{"formula": "CaPtAl", "sg": "Pbcm", "case": "Pt_{Ca}×, 24 atoms/cell", "xc": "BEEF-vdW", "mean density of states in a window of roughly ±0.4 eV centred on EF [states/eV per atom]": 0.434}
{"formula": "Ti5SbP2", "sg": "I4/mcm", "xc": "PET-MAD-S 1.6 (machine-learned potential)", "elastic stiffness constant C44 [GPa]": 78.93, "Poisson's ratio (Hill)": 0.227}
{"formula": "Hf3Ir3GaGe2(10-10) surface", "sg": "P-62m", "case": "film thickness 5.6 Å", "xc": "HSE06", "calculated band gap [eV]": 0.0}
{"formula": "Ba2Ag4BiAs3", "sg": "P-4m2", "case": "V_{As}× (4-fold site), relative to the pure elements, supercell of 30 atoms", "xc": "BEEF-vdW", "remark": "doubtful: it includes the strain energy of another functional's geometry", "formation enthalpy [eV]": 0.4}
{"formula": "ordered BiSbS1.5Te1.5", "case": "two-dimensional crystal", "xc": "HSE06", "IP [eV]": 5.7}
{"formula": "Pb3CdSn2Te6", "sg": "Pm", "xc": "GGA-PBEsol", "length of lattice vector a [Å]": 6.340, "unit-cell parameter b [Å]": 6.337, "c [Å]": 9.971}
{"formula": "Au6In", "sg": "P4/mmm", "case": "Pb_{In}, 1 out of 4", "xc": "HSE06", "substitutional energy [eV]": 1.0}
{"formula": "Zr4Ni7Ge6", "sg": "Im-3m", "case": "V_{Zr}×, relative to the pure elements, supercell of 34 atoms", "xc": "optB86b-vdW", "remark": "doubtful: it includes the strain energy of another functional's geometry", "formation enthalpy [eV]": 2.8}
{"formula": "PdAg8(100) surface", "sg": "I4/mmm", "case": "film thickness 8.6 Å", "xc": "EAM (force field)", "surface energy [J/m^2]": 1.1}
{"formula": "CsCl-type TiRu", "xc": "PBEsol+SOC", "mean density of states in a window of roughly ±0.4 eV centred on EF [states/eV per atom]": 0.299}
{"formula": "Pd4Si", "sg": "Fdd2", "xc": "optB88-vdW", "mean density of states in a window of roughly ±0.4 eV centred on EF [states/eV per atom]": 0.467}
{"formula": "ordered Cd0.6Hg0.4Se(11-20) surface", "sg": "R3m", "case": "film thickness 8.6 Å", "xc": "BEEF-vdW", "electron affinity [eV]": 4.8}
{"formula": "VPd3Cu2", "sg": "P4/mmm", "case": "(101) surface, 13.2 Å film", "xc": "rMS-RPBEl", "mean density of states in a window of roughly ±0.2 eV centred on EF [states/eV per atom]": 0.729}
{"formula": "B20 PtAl", "case": "Pd_{Al}, 1 out of 16", "xc": "rev-vdW-DF2", "remark": "doubtful: it includes the strain energy of another functional's geometry", "substitutional energy [eV]": 2.2}
{"formula": "Ti2Ta2Ru3Cu", "sg": "R3m", "xc": "MACE-MPA-0 (machine-learned potential)", "lowest zone-centre optic mode frequency (negative when imaginary) [cm-1]": 46.72}
{"formula": "FeCo2Ge2", "sg": "Pmma", "xc": "optB86b-vdW", "remark": "doubtful: it includes the strain energy of another functional's geometry", "formation enthalpy [eV atom⁻¹]": -0.2}
{"formula": "tetragonal zircon bismuth orthovanadate", "case": "Al_{V}, 1 out of 6", "xc": "AM05", "calculated largest Eg near the Fermi energy [eV]": 2.306, "calculated energy gap between occupied and unoccupied states [eV]": 0.000}
{"formula": "GeS2 (germanium(IV) sulfide)", "sg": "Fdd2", "case": "Cd_{Ge} (site 1 of 2), 1 out of 12", "xc": "HSE06", "substitutional energy [eV]": 1.3}
{"formula": "Y2Sc2In2O", "sg": "I4/mmm", "xc": "r²SCAN", "length of lattice vector a [Å]": 4.436, "c [Å]": 15.99, "calculated density [g/cm^3]": 5.420, "mean NN distance [Å]": 2.579, "average nearest-neighbor distance for yttrium atoms [Å]": 2.622}
{"formula": "ordered Ba0.5Sr0.5Ge2Sb2", "sg": "P2/m", "xc": "LDA", "remark": "doubtful: it includes the strain energy of another functional's geometry", "formation enthalpy [eV atom⁻¹]": -0.3}
{"formula": "VMo2CrN4", "sg": "P3m1", "case": "neutral vanadium antisite on the Mo site (site 1 of 2), 32 atoms/cell", "xc": "r²SCAN", "mean density of states in a window of roughly ±0.4 eV centred on EF [states/eV per atom]": 0.373, "spin polarization near EF [%]": -7.08, "net spin magnetic moment per cell [μB]": 11.11, "maximum spin magnetic moment on a single atom [μB]": 2.361}
{"formula": "Pb3Hg3SeTe5", "sg": "Cm", "xc": "HSE06", "calculated band gap [eV]": 1.0}
{"formula": "Rb3As2", "sg": "C2/c", "case": "Ca substituting for Rb (10-fold site), 1 in 18", "xc": "r²SCAN", "length of lattice vector a [Å]": 8.933, "unit-cell parameter b [Å]": 9.338, "c [Å]": 9.097, "mean dopant–neighbour distance over the 10 closest atoms [Å]": 3.530, "relative change in mean atomic volume [%]": -2.121}
{"formula": "Ag5Cu4", "sg": "I4/mmm", "case": "Ni_{Cu} (8-fold site), x_Ni = 25%", "xc": "r2SCAN+rVV10", "mean density of states in a window of roughly ±0.4 eV centred on EF [states/eV per atom]": 0.390}